First-principles data

According to PBEsol, Pt2Ni3Sn4 [P3m1] has a bulk elastic modulus of 144 GPa.

According to HSE06, PdNi3Te8 [C2/m, no. 12] (remark: doubtful: it includes the strain energy of another functional's geometry) has an E_form of -0.30 eV/atom.

At the r2SCAN level, Mo5Ta2 [I4/mmm, no. 139] shows a volume of 16.2 Å^3/atom.

At the MACE-MPA-0 (machine-learned potential) level, AlFeLa2O6 [P4/mmm, no. 123] shows a volume of 11.7 Å^3/atom.

At the r2SCAN level, Cu2SrGeSe4 [P3221, no. 154] (at the lattice parameters of SrCu2GeS4) shows an E_onset (α = 10 μm⁻¹) of 2.048 eV, a power reflection coefficient at 589 nm of 33.91 %, a refractive index at 589 nm of 3.691, an imaginary refractive index (589 nm) of 0.577, a refractive index at 193 nm of 2.135 and an imaginary refractive index (193 nm) of 1.792.

At the G0W0+BSE level, orthorhombic-I ZrO2 (+1.6% (001) biaxial strain) shows a refractive index at 589 nm including excitonic effects of 2.281. As measured, unstrained ZrO2 (phase not stated) has a refractive index of 2.05.

At the PBEsol level, Ga2Ca3O6 [I4/mmm, no. 139] (under uniaxial strain of -1% in the [100] direction) shows an E_onset (α = 10 μm⁻¹) of 4.393 eV, a power reflection coefficient at 589 nm of 13.34 %, a refractive index at 589 nm of 2.151, an imaginary refractive index (589 nm) of 0.000, a refractive index at 193 nm of 2.641 and an imaginary refractive index (193 nm) of 0.818.

According to PET-OMat-S (machine-learned potential), Zr5Rh4Co [P4/mmm] has an E_form of -0.67 eV/atom.

According to PBEsol, Ni3PdFe2Re4 [P4mm, no. 99] has an E_form of 0.15 eV/atom.

According to SG4, ordered In0.5Ga0.5P0.5Sb0.5 [P2221, no. 17] (+2% (001) biaxial strain) has an elastic strain energy of 5.252 meV per atom and a mean in-plane stress σ_∥ (positive = tensile) of 1.582 GPa.

At the r2SCAN+D3(BJ) level, PtNbHfS6 [P3m1, no. 156] shows a cell parameter a of 3.513 Å, a lattice parameter c of 16.96 Å, a theoretical density of 6.034 g/cc, a ⟨d_NN⟩ of 2.464 Å, a min. Nb–1NN distance of 2.501 Å and a first-shell Nb bond distance (max.) of 2.501 Å.

According to optPBE-vdW, SiH4 [I-43m, no. 217] (-1.6% (111) biaxial strain) (remark: doubtful) has a CBM effective mass of 0.94 m_0.

At the HSEsol level, LaSb2 [P4/nmm] shows a D(E) averaged from about 0.4 eV below to about 0.4 eV above E_F of 0.553 states/eV per atom.

At the HSE06+D3 level, N [C2/m, no. 12] (pressure: 1 GPa) shows a length of lattice vector b of 4.714 Å, a lattice parameter c of 3.470 Å, a theoretical density of 1.272 g/cc, a ⟨d_NN⟩ of 1.102 Å, a min. N–1NN distance of 1.102 Å and a first-shell N bond distance (max.) of 1.102 Å. Experimentally, N2 (cubic, Pa-3) at ambient pressure has a density of 1.03 g/cm³ (20 K).

At the r2SCAN+D3(BJ) level, C34H42N6NiS4 [P-1, no. 2] (pressure: 0.5 GPa) (remark: without LO-TO splitting) shows a highest Γ-point phonon frequency of 3234 1/cm.

At the PBEsol level, RhPt4 [I4/m, no. 87] (at the lattice parameters of Co4Rh) shows a D(E) averaged from about 0.2 eV below to about 0.2 eV above E_F of 1.189 states/eV per atom.

At the rev-vdW-DF2 level, PtVTe4 [P2/m, no. 10] shows a net magnetization of 0.26 μ_B/atom.

At the HSE06 level, Y5N [R-3m] (-1.5% uniaxial strain along [1-100]) shows a theoretical VBM–CBM gap of 0.00 eV.

According to r2SCAN, Fe2MoCrTi4 [P4/mmm, no. 123] (remark: doubtful: the cells may be in different spin or electronic states, so their differences needn't come from the stated change) has an E_form of -0.02 eV/atom.

According to HSE06, AlGaIn4N3As3 [Cm, no. 8] (pressure: 15 GPa) (remark: doubtful: the cell's symmetry or starting geometry may have kept it from a lower structure) has a D(E) averaged from about 0.4 eV below to about 0.4 eV above E_F of 0.094 states/eV per atom.

At the LAK level, In2Sc3Y3N8 [P2/m, no. 10] shows a theoretical smallest valence-to-conduction band gap at the same k-point of 1.385 eV.

At the PBEsol level, Al5NbTi6 [P2/m, no. 10] (pressure: 8 GPa) shows a volume of 15.1 Å^3/atom.

According to r2SCAN, monoclinic ScOF [P21/c, no. 14] (+1% (001) biaxial strain) has an elastic strain energy of 1.785 meV per atom and a mean in-plane stress σ_∥ (positive = tensile) of 2.893 GPa.

According to rev-vdW-DF2, TaNaI6 [C2/m, no. 12] (-2% (010) biaxial strain) has a volume of 37.3 Å^3/atom.